First-principles data

r2SCAN meta-GGA run on Lu deposited on InGaP₂ (001) finished: interface energy = -3.40 J/m²
r2SCAN+rVV10 run on Sr₄PaN₄ [C2/m, #12] finished: hole mass (along b) = 2.7 m_e, hole mass (at 10° from [101]) = 5.6 m_e, hole mass (at 9° from [10−1]) = 26 m_e
r2SCAN meta-GGA run on AgAuP₄ [Cmmm, #65] finished: field gradient Vzz (Au) = 41.3 ×10²¹ V/m², field gradient's asymmetry (Au) = 0.00, quadrupole coupling size (Au) = 546 MHz, highest NQR line (Au) = 273 MHz
r2SCAN meta-GGA run on Ag₂MgCr₂O₈ [Amm2, #38] finished: rms displacement along one axis at 298 K (Ag) = 0.130 Å, rms displacement along one axis at 298 K (Mg) = 0.141 Å, rms displacement along one axis at 298 K (Cr) = 0.116 Å, rms displacement along one axis at 298 K (O) = 0.150 Å
r2SCAN meta-GGA run on Ca₃IrO₆ [P2₁/c, #14], 193Ir nuclear gamma resonance (NGR) spectrum finished: field gradient's asymmetry (Ir) = 0.66
r2SCAN+U shifted to the HSE06 gap run on Sr₃Cr₂NbO₉ [P-3m1, #164] finished: refractive index at 589 nm (across c) = 1.73, refractive index at 589 nm (along c) = 1.90
r2SCAN meta-GGA run on CsK2Np2O7 [P21/m] finished: volume = 17.5 Å³ per atom
r2SCAN with spin–orbit coupling run on Ti2Mn2RhIrAl2 [P-4m2] finished: magnetic anisotropy constant = 0.39 MJ/m³, magnetic anisotropy energy = 0.27 meV per magnetic atom
r2SCAN with HSE06 band edges run on high-BaSi₂O₅, Cl replacing O (Cl_O), site 8f at 0.23 0.01 0.91, in the growth that favours it most finished: formation energy with Fermi level in mid gap = 0.93 eV
r2SCAN meta-GGA run on MnPd₃Au [C2/c, #15], 197Au nuclear gamma resonance (NGR) spectrum finished: quadrupole splitting (Au) = -0.84 mm/s, field gradient Vzz (Au) = -7.68 ×10²¹ V/m²
HSE06 hybrid DFT run on beta-Ga2O3 [C2/m], vacancy of O next to a vacancy of O (remark: v_O–v_O(+4) is lower with its parts further apart) finished: binding energy (positive if they attract) (Fermi level at the host's own trapped hole's level) = -1.08 eV
r2SCAN meta-GGA run on Cs₂NiIrO₆ [P-3m1, #164], 193Ir nuclear gamma resonance (NGR) spectrum finished: quadrupole splitting (Ir) = -1.31 mm/s, field gradient Vzz (Ir) = -8.49 ×10²¹ V/m², field gradient's asymmetry (Ir) = 0.00